Task: estimate the RPA@r2SCAN result for Ba₂AuBi [No. 225].
Answer: formation energy from the elements -1.01 eV per atom

Q: What does MACE-MPA-0+D3(BJ) (machine-learned potential) give for TbAgTe₂ [No. 113]?
A: The formation energy from the elements is -0.92 eV per atom.

Task: estimate the MACE-MPA-0 (machine-learned potential) result for BeZn₄S₂Se₃ [No. 160].
Answer: formation energy from the elements -0.73 eV per atom

Q: What does MS-B86bl give for Zr2N2O [C2/m] (remark: doubtful: it includes the strain energy of another functional's geometry)?
A: The formation energy from the elements is -2.01 eV per atom.

Q: What does MACE-MPA-0 (machine-learned potential) give for KNaLiSb [No. 160]?
A: The formation energy from the elements is -0.45 eV per atom.

Q: What does r2SCAN-L give for LaZnAl₂Si [No. 107] (remark: doubtful: it includes the strain energy of another functional's geometry)?
A: The formation energy from the elements is -0.46 eV per atom.

Q: What does BEEF-vdW give for TiTaCSe₂ [No. 156]?
A: The formation energy from the elements is -0.86 eV per atom.

Task: estimate the HSE result for CaNiC₂ [No. 38] (remark: doubtful: it includes the strain energy of another functional's geometry).
Answer: formation energy from the elements -0.21 eV per atom

Q: What does MS1 give for Pt₃SSe₂Te₃ [No. 156] (remark: doubtful: it includes the strain energy of another functional's geometry)?
A: The formation energy from the elements is -0.35 eV per atom.

Task: estimate the r²SCAN result for NaOsO3 [R-3c].
Answer: formation energy from the elements -1.43 eV per atom

Task: estimate the PET-OMat-S (machine-learned potential) result for Sb3Se2 [R-3m].
Answer: formation energy from the elements -0.13 eV per atom

Task: estimate the DFT-LDA result for In₅NP₃As [No. 160].
Answer: formation energy from the elements -0.09 eV per atom

Task: estimate the DFT-LDA result for AgHfVO₅ [No. 15] (remark: doubtful: it includes the strain energy of another functional's geometry).
Answer: formation energy from the elements -2.63 eV per atom

Task: estimate the r2SCAN+rVV10 result for Pt₄S₃Se₂Te₃ [No. 156].
Answer: formation energy from the elements 0.02 eV per atom

Task: estimate the DFT-LDA result for InGa3BAs5 [R3m] (remark: doubtful: it includes the strain energy of another functional's geometry).
Answer: formation energy from the elements -0.09 eV per atom

Task: estimate the r²SCAN result for MgZnCd₃Te₅ [No. 1].
Answer: formation energy from the elements -0.66 eV per atom